Calculated properties

When the gas-phase reaction AlBr2Cl → AlBr2 + Cl is calculated with r2SCAN-D4//PBE0-D3(BJ) (remark: not checked against measurements), the reaction enthalpy at 298 K is 466.5 kJ/mol.